According to DFT-r2SCAN, an interstitial Br atom in cubic Al in Fm-3m (HBr and H2 partial pressures of 1 bar each, compound formation neglected) (remark: not checked against measurements; the small cell strains the interstitial, raising its energy) has a log10 of the equilibrium concentration of dissolved Br in atoms per host atom at 100 °C of -78.6, a log10 of the equilibrium concentration of dissolved Br in atoms per host atom at 400 °C of -45.8 and a log10 of the equilibrium concentration of dissolved Br in atoms per host atom at 800 °C of -30.5.